Computed values

When a top Mg atom (originally bonded to 3 O and 3 F) carrying 2 CH3 (the surface has 2 F fewer) on fluorinated MgO(111), with 13.1 F per nm² (1.22 nm² cell) is calculated with r2SCAN+rVV10, the Bader charge of the Mg atom is 1.74 e, the total Bader charge of the ligands is -1.62 e, the outward displacement of the Mg atom is 0.06 Å, the length of the Mg atom's shortest bond to the surface is 2.00 Å and the number of the Mg atom's remaining bonds to the surface is 4.